At the RPBE on r2SCAN geometries level, Na migration by the interstitial mechanism in NbC in Fm-3m (remark: not checked against measurements; the ideal crystal is unstable in this method) shows an energy cost of the true interstitial over the most stable form, where it replaces a host atom on its site of 0.91 eV.
At the harmonic transition-state theory on rev-vdW-DF2 level, the reaction Ru(cymene)(tmm)* → Ru(tmm)* + cymene* on Ru(0001) precovered with 10.1 H per nm² (1.59 nm² cell, cymene: p-cymene, tmm: trimethylenemethane) (remark: this method missed its lab check on clean surfaces' barriers; the search may have missed a lower arrangement of the layer; DFT didn't follow the whole path; may be too fast, as any rise to the separated fragments isn't counted) shows a log10 of the rate constant of the forward reaction in s⁻¹ at 200 °C of 2.8, a log10 of the rate constant of the forward reaction in s⁻¹ at 300 °C of 4.6 and a log10 of the rate constant of the forward reaction in s⁻¹ at 400 °C of 5.9.
At the RPBE//rev-vdW-DF2 level, the loss of one F atom from adsorbed SiF3 to the Pt(111) surface, leaving SiF2* and F* shows an activation energy (E_a) relative to the adsorbed reactant state of 1.87 eV.
According to optB88-vdW//rev-vdW-DF2, Si2H6* → SiH3SiH2* + H* on Si-terminated C54-TiSi2(111) with preadsorbed CH3 at 10.3 nm⁻² (supercell area of 1.36 nm²) (remark: the same calculation in rev-vdW-DF2 missed its lab check on clean surfaces' barriers; the surface itself rearranges; the layer rearranges into a lower form than its reference; an adsorbed state may be short-lived; the layer has a lower arrangement that the search missed; counts from the reactant's rearranged layer; may include a further rebuilding of the surface; the barrier may be too low, as DFT didn't follow the whole path) has an activation energy (E_a) relative to the adsorbed reactant state of 2.28 eV.
At the RPBE on rescaled PBEsol geometries level, a free-standing 1.91 nm diameter [110] nanowire of CoAl in Pm-3m (102 atoms per repeat, as Al51Co51, 300 K, current along the wire) (remark: not checked against measurements; the k-mesh may miscount a channel) shows a ballistic conductance G_b of 12.0 G₀, a ballistic Landauer conductance per cross-sectional area G/A of 0.311 ×10¹⁵ S/m², a Sharvin conductance per unit area relative to the bulk value of 0.744, a σ/σ_bulk in the constant relaxation time approximation with τ = τ_bulk of 0.320 and a ratio of majority-spin to total ballistic conductance of 49 %.
According to PBEsol (partly with r2SCAN force constants) + T-matrix and Boltzmann transport, a H(Sb) center in AlSb (uncharged, H shifted off its lattice site, akin to an interstitial next to a vacancy, 1E20 defects per cm³, temperature 300 K, relaxation-time approx.) (remark: the same calculation in r2SCAN missed its lab check; rough, as an atom is too loosely held to be harmonic) has a cut-off frequency below which phonon modes account for 50% of the lattice heat conduction of 1.6 THz and a MFP at the 50% point of the phonon thermal conductivity accumulation function of 18 nm.
At the r2SCAN on r2SCAN+rVV10 geometries level, a surface Si atom (bonded to F and 2 Si, and to C of the adsorbate; 1.4 Å below the adsorbate-free surface's top heavy atom) beside reacted HCOOH (inserted into a surface Si-Si bond) on silicon (100) surface in the 2×1 reconstruction with one fluorine atom bonded to each dimer atom (surface coverage 0.85 nm⁻²) (remark: other products may be lower) shows an atoms-in-molecules (AIM) charge on Si in the ground state of 1.42 e and a net Bader charge of the core-ionized silicon atom, core-hole charge included of 0.43 e.
At the HSE level, Si dangling bond back-bonded to two Si and one O near the HfO2/Si(001) interface (0.6 Å into the Si from interface 2, the lower (001) face of Si against HfO2, total charge 0, reaction: Si-H + HF → Si-F + H2) (remark: one path at one site in one model; not checked against measurements) shows a forward activation energy of 1.12 eV, a barrier height for the reverse reaction of 2.33 eV and a ΔE_rxn of -1.21 eV.
According to r2SCAN+rVV10, a single Sb adatom at a close-packed step of Ni(100) has a total-energy difference, adatom at the base of the step minus adatom on the terrace of -0.245 eV.
At the RPBE//rev-vdW-DF2 level, atomic O adsorbed on Ir(111) precovered with 1.2 (Cp) per nm² (1.61 nm² cell) (remark: the same calculation in rev-vdW-DF2 missed its lab check on clean surfaces) shows a formation energy w.r.t. H2O(g) + H2(g) of 0.89 eV.
According to PBE0-D3(BJ)/SMD//B3LYP-D4, the aqueous oxidation of the Si-B bond of SiH2(OH)-BH3⁻ (a cluster model of boron-doped silicon) by peracetic acid with HF (3 extra explicit H2O, preassociated etchant at 1 mol/L, concerted oxidation) (remark: this method missed its lab check) has a G_rel of the reactant complex (RC) at 25 °C, with the infinitely separated reactants set to zero of 11.9 kJ mol⁻¹, a Gibbs energy of activation Δ‡G at 25 °C referenced to the separated reactants (Si–O and B–O bond making, Si–B and O–O bond breaking) of 80.1 kJ mol⁻¹ and a relative free energy of the product complex (PC) at 25 °C, with the sum of the isolated reactants set to zero of -465.0 kJ mol⁻¹.
At the rev-vdW-DF2 level, the dissociation SiH3CH3* → CH3* + SiH3* on the Si-terminated RhSi(011) surface (MnP structure, axis setting b < a < c) precovered with 12.6 Si atoms per nm² (supercell area of 1.58 nm²) (remark: the search may have missed a lower arrangement of the layer) shows a breaking C-Si bond distance at the TS of 2.25 Å, a rigid-slab imaginary frequency at the first-order saddle point, given as a positive number of 329 cm-1, a net adsorbate charge at the transition state from Bader analysis of -0.07 e and a zero-point vibrational energy correction to the forward reaction barrier of -0.04 eV.
According to optB88-vdW//rev-vdW-DF2, the reaction (Cp)* → cyclo[CCHCHCHCH]* + H* on Mo/Si-terminated tetragonal MoSi2(110) (remark: not checked against measurements) has a ΔE_r (each adsorbed species calculated separately) of -0.03 eV.
According to HSE, Mo on Al's site in alpha-Al2O3 in R-3c (charge -1, spin 1, about C3 symmetry, nucleus: Al with 6 O at 1.80 to 2.00 Å, 3.29 Å from the atom with the most spin, mean of 3 alike) (remark: the isotropic part lacks core polarization) has a principal ²⁷Al hyperfine coupling of smallest magnitude of 5.72 MHz, an intermediate-magnitude principal component of A(²⁷Al) of 6.13 MHz and a largest-magnitude principal value of the ²⁷Al hyperfine tensor of 7.80 MHz.
According to HSE, Li on Al's site next to Sc on Al's site in wurtzite AlN in P63mc (charge 0, spin 1, about Cs symmetry, nucleus: N with 3 Al at 1.88 to 1.91 Å and 1 Li at 2.16 Å, with the most spin, mean of 2 alike) has an isotropic part of the nitrogen-14 hyperfine tensor of 10.2 MHz, a ¹⁴N anisotropic hyperfine constant b (A∥ = a + 2b) of 17.0 MHz, an e²Qq/h (¹⁴N) of 5.38 MHz, an EFG asymmetry parameter η of 0.02, an integrated spin magnetization in the atom's Voronoi volume of 0.727 electrons and a site-projected net spin of s character (PAW sphere) of 0.017 electrons.
At the TASK level, N interstitial near the SiO2/Si3N4 interface (depth of 1.2 Å in amorphous SiO2 from interface 1, 1 N neighbor(s) in charge state +3, 3 Si neighbor(s) in charge state -3) (remark: one site in one model; a metastable level in HSE06; includes a wider rearrangement of the stack; the defect moves or rebonds away from this site; not converged with the cell's size; the same calculation in HSE06 missed its lab check) shows a thermodynamic transition level ε(-2/-3) relative to the valence band maximum of amorphous Si3N4 of 1.15 eV.